Computed values

- rhombohedral Al2AuZn3 (R-3m), at the lattice parameters of Mg2AuZn3: r2SCAN-L density of states within about 0.2 eV of the Fermi level 0.358 states/eV per atom
- cubic TaMn4Os (F-43m): r²SCAN density 13.47 g/cm³, mean distance to the nearest neighbour 2.462 Å, lattice constant a 6.630 Å, mean distance from the Os site to its 16 nearest neighbours 2.781 Å
- BeTe (F-43m): PET-MAD-S 1.6 (machine-learned potential) energy relative to the wurtzite structure -13.63 meV/atom
- trigonal Cd2Hg4STe5 (P3m1), +1% axial strain in the [1-100] direction: Stillinger-Weber (force field) volume 32.2 Å³ per atom